compound	space group	case	theory	remark	result
gas-phase dissociative ionization e⁻ + i-C4H10 → iPr + CH3⁺ + 2 e⁻	-	parent molecule: isobutane	r2SCAN-D4//ωB97X-D3(BJ)	-	thermodynamic energy threshold E_thr at 0 K 13.43 eV
a stack of α-In2Se3 (fourfold side down), α-In2Se3 (fourfold side down) and α-In2Se3 (fourfold side up) (bottom to top) in AbBcA BcCaB CbAaC stacking	-	sites lettered from the bottom, anions in capitals	r2SCAN+rVV10	not checked against measurements; rough, as the gap is nearly or fully closed	layer 2 character of the conduction-band minimum (bottom layer = 1) 9 %; layer 3 character of the conduction-band minimum (bottom layer = 1) 1 %
monoclinic HfO2	P21/c	Y on Hf's site, charge +1, spin 1, about C1 symmetry, nucleus: O with 2 Hf at 2.14 to 2.17 Å and 1 Y at 2.36 Å, with the most spin	HSE06	a lower, rearranged state exists	a_iso(¹⁷O) -22.0 MHz; ¹⁷O axial hyperfine parameter b with A∥ = a + 2b -60.4 MHz; ¹⁷O quadrupole coupling constant -14.5 MHz; asymmetry parameter η 0.29; spin density integrated over the atom's Voronoi cell 0.814 electrons; s-projected spin magnetization within the atom's PAW sphere 0.011 electrons
gaseous La(SMe)3	-	name: tris(methanethiolato)lanthanum	r2SCAN-D4//ωB97X-D3(BJ)	not checked against measurements	vertical ionization potential 7.78 eV; adiabatic IE 7.45 eV; EA_vert 0.90 eV; electron affinity (adiabatic) 0.97 eV; VDE of the anion 1.02 eV
Ir(111), with a quarter layer of O in fcc hollows (2×2)	-	surface Ir atom (bonded to 9 Ir, and to N of the adsorbate; 1.1 Å below the adsorbate-free surface's top heavy atom) beside intact adsorbed HNMe2, coverage 0.98 per nm²	RPBE ΔSCF on r2SCAN+rVV10 geometries	its lab check passed, but had no case like this	iridium 4f7/2 electron binding energy below the Fermi level after calibration against a single experimental peak 60.48 eV; Ir 4f7/2 chemical shift referenced to the substrate's own Ir 4f7/2 line -0.33 eV
gaseous RuO2⁻	-	anion of: ruthenium dioxide	ωB97M-V//ωB97X-D3(BJ)	-	spin multiplicity of the lowest electronic state 2
the reaction Co(CH2CHCH2)(CO)3* → Co(CO)3* + CH2CHCH2* on Co/Si-terminated CoSi(100)	-	-	RPBE//rev-vdW-DF2	this method puts whole depositions too far uphill	reaction energy with each species adsorbed separately -1.93 eV
CoSi2	Fm-3m, cubic	fluorite structure, [111] tension superimposed on a constant hydrostatic tension of 2 GPa, other stress components relaxed, stress and strain relative to the hydrostatic state	r2SCAN	not checked against measurements; the structure may change to another form before the highest stress; in r2SCAN an instability sets in before the peak	ideal tensile strength (first maximum of the true stress) 37.2 GPa; nominal tensile strain at the stress maximum 32.5 %
perovskite cell of 8 SrTiO3 units with co-substitution of 1 Sr by La and 1 Ti by Sc	-	one quasi-random cell, stress-free, space group R3	HSE06 on r2SCAN+rVV10 geometries	not checked against measurements	calculated band-gap energy 3.7 eV
dangling-bond center P2O≡In• near the interface between Al2O3 and an In-terminated InP(001) substrate	-	0.5 Å into the InP from interface 1, the upper cation-terminated (001) face of InP against Al2O3, total charge 0, reaction: In• + H2 → In-H + H	r2SCAN	one path at one site in one model; the released atom ends up bonded, not free; not checked against measurements	energy of the reaction-path starting point relative to the neutral dangling bond and H2 at infinite separation -0.01 eV; transition-state energy relative to the isolated neutral dangling bond and gas-phase H2 1.16 eV; reaction energy from isolated reactants to isolated products 1.87 eV
HfZrO4	Pc	Al on Zr's site next to interstitial H, an ordered alloy, in its lowest form at each charge	r2SCAN	not checked against measurements	trace of the relaxation volume tensor for q = -2, EF at the VBM 1.2 Å3; relaxation volume in charge state -2 with the Fermi level at the conduction band minimum -2.9 Å3; dE_f/dε_∥ ((001) biaxial strain, tension positive, charge state -2, EF = E_VBM) 53 meV/%; strain derivative of the defect formation energy under uniaxial tension along [100], charge state -2, Fermi level at the VBM 15 meV/%
(101) surface of α-cristobalite SiO2 with a single-silanol density of 4.9 nm⁻²	-	etch step (*O)3TiF + HCl(g) → (*O)2TiClF···*OH (HCl adding across the Ti-O back bond; Ti in place of the reacting Si atom), 1.63 nm² surface cell	HSE06-D3(BJ)//r2SCAN+rVV10	not checked against measurements	binding energy of the reactant to the surface (negative if bound) -0.49 eV; reaction energy from separated reactants to product -0.32 eV; reaction energy at the most favourable site found (product relative to separated reactants) -0.70 eV
F/Al(100) with 6.3 F atoms nm⁻² adsorbed on the originally clean surface	-	1.27 nm² surface cell	RPBE//r2SCAN+rVV10	a rebuilt layer, which a real surface needn't reach; r2SCAN+rVV10 missed its lab check on level shifts	WF 5.11 eV; ΔΦ relative to the unmodified surface 0.87 eV
H interstitial in 2:1:3 (In:Ga:Zn) amorphous In-Ga-Zn oxide	-	sample #7 (162 atoms), Fermi level at the CBM, relative to ½H2	DD-PBE0	a learned potential made the glass; not checked against measurements	min. E_f over sites (charge state +1) -0.69 eV; ΔEf(q = -1) at the lowest-energy site, with q = -1 limited to the hydride 0.44 eV
CH2CCH adsorbed on Si-terminated IrSi(011) (axes b < a < c)	-	-	rev-vdW-DF2	this method missed its lab check	E_f (vs. CH4(g), H2(g)) 3.47 eV
amorphous InGaZnO4 (cooled at 270 K/ps)	-	O atom (of those within 4 Å) whose 1s level changes most at an O vacancy (charge +2)	r2SCAN ΔSCF	not checked against measurements; a learned potential made the glass; without the cell's charged background, about 0.2 eV higher per unit of positive charge; some sites aren't minima in HSE06; some sites include a lasting rearrangement of the glass	average O 1s chemical shift for oxygen bonded to 1 In, 1 Ga and 2 Zn (5 sites, relative to the mean oxygen binding energy in the defect-free film) 0.63 eV